First-principles data

With optB88-vdW, we obtain for titanium disulphide (TiS2) in P-3m1 a density of states within about 0.2 eV of the Fermi level of 0.137 states/eV per atom.
Calculations on Ag3Cu3In2 in Pmm2 (-1% axial strain in the [100] direction) with TPSS yield a density of states within about 0.2 eV of the Fermi level of 0.297 states/eV per atom.